Computed values

[HISS] B4 zinc(II) oxide, substitutional Cu impurity at the Zn site, M_tot = 2 μ_B at q = +1, M_tot = 1 μ_B at q = 0 (remark: from an extrapolated curve; such barriers missed their lab check, and real ones can be far lower): classical barrier to electron trapping by the defect in charge state +1, from configuration-coordinate curves = 1.52 eV, non-radiative electron-capture barrier by Marcus theory, starting from charge state +1 = 1.72 eV, Marcus hole-capture barrier, q = 0 = 0.10 eV
[r2SCAN meta-GGA] an extra Rh atom in amorphous Na2Si2O5, charge 0, mean over cells' lowest sites (remark: a learned potential made the glass): Bader partial charge of rhodium = -0.03 e, total magnetization = 1 Bohr magnetons
[r2SCAN meta-GGA] Cu substituting for Co at the Σ3 (112)[1-10] symmetric tilt grain boundary in fluorite CoSi2, one solute atom per 1.04 nm² (remark: not checked against measurements): lowest segregation energy, referenced to a substitutional site in bulk CoSi2 (negative values favour segregation) = -0.20 eV
[r2SCAN+rVV10] clean InN (11-20) facet, reaction N2H4(g) → N2H3* + H* (dissociative adsorption; N2H3 goes to the In atom and H to the N atom) at two bonded surface atoms (bare In and bare N), A = 1.40 nm² per surface cell: ZPE(TS) − ZPE(adsorbed state) = -0.03 eV, ΔE_ZPE of the TS with respect to the separated reactants = 0.02 eV, zero-point vibrational contribution to ΔE_ads in the pre-reaction state = 0.05 eV, ΔE_ZPE of the product state, referenced to the separated reactants = 0.02 eV